BaBiO$_{2}$Cl (Cmcm), at 600 kelvin | r2SCAN | median speed of heat-carrying phonons along the highest-κ direction 1.7 km/s | median relaxation time τ of the heat carriers in the direction of maximum thermal conductivity 5.3 ps
MnP$_{2}$S$_{6}$ (C2), at 300 kelvin | r²SCAN+rVV10 | median speed of heat-carrying phonons along the highest-κ direction 2.9 km/s | median relaxation time τ of the heat carriers in the direction of maximum thermal conductivity 19 ps
CeMnAsO (P4/nmm), at 600 K | r2SCAN | median speed of heat-carrying phonons along the highest-κ direction 1.9 km/s | median relaxation time τ of the heat carriers in the direction of maximum thermal conductivity 5.2 ps
LaOSe (Cmce), at 600 kelvin | r2SCAN | median speed of heat-carrying phonons along the highest-κ direction 2.1 km/s | median relaxation time τ of the heat carriers in the direction of maximum thermal conductivity 1.1 ps
P (P-3m1), at 300 kelvin | r²SCAN+rVV10 | median velocity of phonons carrying heat along the worst-conducting direction 1.9 km/s | median τ$_{ph}$ (heat carriers, lowest-κ direction) 67 ps
D022 NbAl$_{3}$, at 600 kelvin | r2SCAN | median velocity of phonons carrying heat along the worst-conducting direction 3.3 km/s | median τ$_{ph}$ (heat carriers, lowest-κ direction) 5.5 ps
CrCl3 (C2/m), at 300 K | r²SCAN+U+rVV10 | median speed of heat-carrying phonons along the highest-κ direction 2.4 km/s | median relaxation time τ of the heat carriers in the direction of maximum thermal conductivity 9.7 ps
Se$_{2}$S (C2), at 300 kelvin | r²SCAN+rVV10 | median speed of heat-carrying phonons along the highest-κ direction 1.8 km/s | median relaxation time τ of the heat carriers in the direction of maximum thermal conductivity 5.0 ps
Gd$_{3}$WO$_{6}$Cl$_{3}$ (P6$_{3}$/m), at 300 kelvin | r2SCAN | median speed of heat-carrying phonons along the highest-κ direction 2.0 km/s | median relaxation time τ of the heat carriers in the direction of maximum thermal conductivity 4.4 ps
Mn$_{2}$Se$_{3}$S (Pm), at 300 kelvin | r²SCAN+rVV10 | median velocity of phonons carrying heat along the worst-conducting direction 0.87 km/s | median τ$_{ph}$ (heat carriers, lowest-κ direction) 31 ps
SrZnSbF (P4/nmm), at 300 kelvin | r2SCAN (remark: These force constants put the top of the spectrum at 290 cm⁻¹, where frozen waves give 316, so the fit is doubtful) | median speed of heat-carrying phonons along the highest-κ direction 1.6 km/s | median relaxation time τ of the heat carriers in the direction of maximum thermal conductivity 5.6 ps
SrB$_{2}$C$_{2}$ (I4/mcm), at 300 kelvin | r2SCAN | median velocity of phonons carrying heat along the worst-conducting direction 3.7 km/s | median τ$_{ph}$ (heat carriers, lowest-κ direction) 33 ps
AgFe(CO3)2 (R-3), at 300 K | r²SCAN+U | median speed of heat-carrying phonons along the highest-κ direction 2.0 km/s | median relaxation time τ of the heat carriers in the direction of maximum thermal conductivity 5.5 ps
TiNF (Pmmn), at 300 kelvin | r²SCAN+rVV10 | median speed of heat-carrying phonons along the highest-κ direction 4.4 km/s | median relaxation time τ of the heat carriers in the direction of maximum thermal conductivity 5.3 ps
SrYAgTe$_{3}$ (Pnma), at 300 kelvin | r²SCAN+rVV10 | median velocity of phonons carrying heat along the worst-conducting direction 1.4 km/s | median τ$_{ph}$ (heat carriers, lowest-κ direction) 24 ps
In$_{3}$AsSe$_{3}$ (Cm), at 300 kelvin | r²SCAN+rVV10 | median velocity of phonons carrying heat along the worst-conducting direction 0.99 km/s | median τ$_{ph}$ (heat carriers, lowest-κ direction) 20 ps